formula  space group  method  result
HfP2O7 (hafnium diphosphate)  Pnnm, orthorhombic  DFT-r2SCAN  c-axis hole effective mass 1.7 m_0; m_h* (∥ b) 3.2 m_0; hole mass along the a-axis 6.7 m_0
Ag5Sn2Se7  C2, monoclinic  r2SCAN+rVV10  occupied Se 4p band centre relative to E_F -2.85 eV